First-principles data

Within PBE, orthorhombic Sr₂CuBS₄ (space group #70) is found to have a net magnetic moment of 0.00 μB/atom.
Within r2SCAN, tetragonal LuU₄N₅ (space group #139) (remark: the magnetic order is undecided) is found to have a net magnetic moment of 0.00 μB/atom.
CrVO4-type InPO₄ (space group #63) was studied in r2SCAN, where its net magnetic moment equals 0.00 μB/atom.
Within r2SCAN+U, trigonal MnSiF₆ (space group #149) is found to have a net magnetic moment of 0.00 μB/atom.
Within r2SCAN, orthorhombic NaMn₄SbSe₃ (space group #44) is found to have a net magnetic moment of 0.00 μB/atom.
Within r2SCAN, orthorhombic ThTi₂H₆ (space group #44) is found to have a net magnetic moment of 0.00 μB/atom.
tetragonal CaNi₂Si₂ (space group #139) was studied in PBE, where its net magnetic moment equals 0.00 μB/atom.
cubic Rb₂NaFeF₆ (space group #225) was studied in r2SCAN, where its net magnetic moment equals 0.00 μB/atom.
Within PBE, C15 CaPt₂ is found to have a net magnetic moment of 0.00 μB/atom.
monoclinic Zr₉Be₈Si₄Te₃ (space group #8) was studied in r2SCAN, where its net magnetic moment equals 0.00 μB/atom.
Within r2SCAN+rVV10, orthorhombic KCuCl₃ (space group #63) is found to have a net magnetic moment of 0.00 μB/atom.
Within r2SCAN+U, monoclinic Cs₂FeCrCl₆ (space group #12) is found to have a net magnetic moment of 0.00 μB/atom.
hexagonal GdMgIn (space group #194) was studied in r2SCAN (remark: the magnetic order is undecided), where its net magnetic moment equals 2.55 μB/atom.
tetragonal LiTiO₂ (space group #88) was studied in r2SCAN+U, where its net magnetic moment equals 0.00 μB/atom.
Within r2SCAN, rhombohedral PaSiN₃ (space group #167) is found to have a net magnetic moment of 0.00 μB/atom.
tetragonal Mg₄CdZnN₄ (space group #123) was studied in r2SCAN, where its net magnetic moment equals 0.00 μB/atom.
Within r2SCAN, W2NiBe2Si (space group C2/m) is found to have a net magnetic moment of 0.00 μB/atom.
Na3Cr2MoO6 (space group C2/m) was studied in r2SCAN (remark: the magnetic order is undecided), where its net magnetic moment equals 0.25 μB/atom.
B-type AlP₃O₉ (space group #14) was studied in r2SCAN+rVV10, where its net magnetic moment equals 0.00 μB/atom.
Within r2SCAN, cubic NaCu₄FeO₈ (space group #216) is found to have a net magnetic moment of 0.21 μB/atom.
Within r2SCAN, rhombohedral Hf₂TaN₂ (space group #160) is found to have a net magnetic moment of 0.00 μB/atom.
Within r2SCAN, orthorhombic K₂PtS (space group #63) is found to have a net magnetic moment of 0.00 μB/atom.
tetragonal KTaN₂ (space group #129) was studied in r2SCAN, where its net magnetic moment equals 0.00 μB/atom.
Dy2CI2 (space group P-3m1) was studied in PBE (remark: 4f moments left out), where its net magnetic moment equals 0.00 μB/atom.